N12 run on HfPd2Ag (space group P4/mmm, #123), (110) face, 12.0 Å film (remark: doubtful: it includes the strain energy of another functional's geometry) finished: surface energy per unit area = 1.49 J/m2
MACE-MPA-0 (machine-learned potential) run on Nb2Co3Sn (space group P6_3/mmc, #194), (10-10) face, 12.9 Å film finished: surface energy per unit area = 2.24 J/m2